First-principles data

According to transition-state theory on optB88-vdW//r²SCAN+rVV10, the reaction HfCp(NMe2)3 → C11H22HfN3* + H* (by C-H scission; HfCp(NMe2)3 = (cyclopentadienyl)tris(dimethylamido)hafnium) at a full inhibitor layer of iodoethane (bound by EtI → C2H5* + I*; 2.7 per nm²) on bare Cu(111) (1.48 nm² cell, gas at 10 Pa) (remark: not checked against measurements; an unconfirmed saddle; the inhibitors move aside, over an unknown barrier; with estimated vibrations) has a Arrhenius activation energy of the reaction from the adsorbed state (250 °C) of 0.73 eV, a log10 of the rate constant of the reaction from the adsorbed state in s⁻¹ (250 °C) of 5.7 and a log10 of the reaction probability per collision (250 °C) of -5.3.

According to RPBE on r²SCAN geometries, a Ru-for-Si substitution in nickel monosilicide (NiSi) (space group Pnma) (rich limits set by the pure elements or spontaneous vacancies, ignoring other compounds) (remark: not checked against measurements) has a solution energy (Ni-rich, Ru from bulk Ru) of 1.38 eV and a solution energy (Si-rich, Ru from bulk Ru) of 2.31 eV.

According to hybrid DFT (HSE06), a C-for-O substitution neighboring an interstitial H atom in baddeleyite-type hafnium dioxide (on the O site with 4 Hf neighbours at a mean 2.20 Å, net spin 1 μB at charge 0 and 0 μB at charge -1, in a metastable form at charge 0) (remark: one charge is never the lowest (negative U); the host also self-traps holes; such barriers missed their lab check, and real ones can be far lower) has a classical capture barrier from the configuration-coordinate curves (hole capture at charge -1) of 0.71 eV and a Marcus capture barrier (hole capture at charge -1) of 0.56 eV.

At the PBEsol on r²SCAN geometries level, interstitial O (1.7 Å into the amorphous HfO2 from the electrode's outer plane; nearest its centre are O at 0.0 Å, Ti at 1.9 Å and Hf at 2.0 Å) in a stack of TiN(001)/a-HfO2/TiN(001) stack (remark: atoms' shifts narrowly missed their lab check; one small model of the interface; the stack has a lower, rebuilt form; includes a wider rearrangement of the stack; atoms move off their sites) shows an initial-state N 1s binding-energy shift caused by the defect (one atom 2.8 Å from the defect's centre) of -0.22 eV, an initial-state O 1s binding-energy shift caused by the defect (one atom 2.8 Å from the defect's centre) of -0.11 eV, an initial-state O 1s binding-energy shift caused by the defect (one atom 3.0 Å from the defect's centre, the lower in value of 2 sorts there) of -0.27 eV, an initial-state O 1s binding-energy shift caused by the defect (one atom 3.0 Å from the defect's centre, the higher in value of 2 sorts there) of 0.06 eV, an initial-state N 1s binding-energy shift caused by the defect (one atom 3.0 Å from the defect's centre) of -0.01 eV and an initial-state Ti 2p binding-energy shift caused by the defect (one atom 3.2 Å from the defect's centre) of 0.14 eV.

At the RPBE//r²SCAN+rVV10 level, the reaction O-SiH2(NHtBu)* + H2O → O-SiH2(OH)* + tBuNH2 (co-reactant's ligand exchange; following O-H* + SiH2(NHtBu)2 → O-SiH2(NHtBu)* + tBuNH2; the grafted Si is bonded to one O of the surface) on SiO2(101) surface (α-cristobalite) bearing 4.9 OH/nm² as single silanols (1.63 nm² cell) (remark: r2SCAN+rVV10 missed its lab check on barriers; the saddle covers only part of the step) shows an activation barrier (from the adsorbed state) of 0.74 eV, a transition-state energy (relative to the separated reactants) of 0.38 eV, a reverse barrier (from the adsorbed products) of 1.34 eV and an overall barrier (largest rise from any state to a later one, desorption included) of 0.74 eV.

At the DFT (r2SCAN) level, Cr substituting for Au at the (111) coherent twin boundary in gold (Au) (space group Fm-3m) shows a magnetic moment of Cr (on the site nearest the fault plane) of 3.85 μB and a magnetic moment of Cr (far from the fault) of 3.83 μB.

According to DFT (r2SCAN), an O atom (neighbours Ga at 1.85 Å (which has 4 O), Ga at 1.88 Å (4 O), In at 2.12 Å (5 O); 3.12 Å from the defect) at an O vacancy (charge +2; the missing O was bonded to 1 In and 2 Ga; nearest metals Ga at 2.2 Å, In at 2.6 Å, Ga at 3.0 Å, Zn at 3.4 Å and In at 3.5 Å) in amorphous indium gallium zinc oxide with an atomic ratio of In:Ga:Zn = 1:3:2 (remark: such values missed their lab check; a learned potential made the glass; includes a lasting rearrangement of the glass) has a quadrupole coupling C_Q of ¹⁷O of 4.00 MHz and a field-gradient asymmetry η of 0.17.

At the r²SCAN+rVV10 level, Ti(OiPr)4 adsorbed on TiN(111), with a full layer of O in the places of the next N (coverage 0.68 per nm², intact) (remark: not checked against measurements; an idealized termination; a bond of the surface opens) shows an adsorption energy (negative if bound) of -2.09 eV.

At the HSE06 on r²SCAN geometries level, an O atom (bonded to 1 In, 1 Ga and 2 Zn; 3.49 Å from the defect) at interstitial H (charge +1; as a hydroxyl; nearest metals Zn at 2.3 Å, Zn at 2.5 Å, In at 2.7 Å, Ga at 2.9 Å and Ga at 3.0 Å) in amorphous In-Ga-Zn oxide (In:Ga:Zn = 2:2:1) (remark: such values missed their lab check; a learned potential made the glass; includes a lasting rearrangement of the glass) shows a quadrupole coupling C_Q of ¹⁷O of -2.45 MHz.

According to r²SCAN+rVV10, the reaction Mo(PhEt)2 → Mo(PhEt)* + PhEt (with further changes of bonds; Mo(PhEt)2 = bis(ethylbenzene)molybdenum) on Si(100)-(2×1), with one H on each dimer atom (1.18 nm² cell) (remark: this method missed its lab check on barriers; a lower path may exist; an electron probably moves on adsorption; crowded by its periodic images; from a constrained structure, not a true saddle) has an activation barrier (from the adsorbed state) of 2.23 eV.

At the scalar-relativistic PBE0 level, an isolated pair of neutral Ar and Xe atoms (lowest electronic state found, relative to the separate atoms) (remark: the same calculation in r2SCAN missed its lab check on noble gases' repulsion below 80 eV) shows an interaction energy (0.6 Å apart) of 1006.0 eV, an interaction energy (0.7 Å apart) of 611.1 eV, an interaction energy (0.8 Å apart) of 398.0 eV, an interaction energy (0.9 Å apart) of 270.5 eV, an interaction energy (1 Å apart) of 189.2 eV and an interaction energy (1.1 Å apart) of 133.9 eV.

At the ωB97M-V//ωB97X-D3(BJ) level, the electron-induced heterolytic cleavage GeI2 → GeI⁺ + I⁻ in the gas phase (remark: not checked against measurements) shows a thermochemical threshold energy at 0 K of 6.83 eV.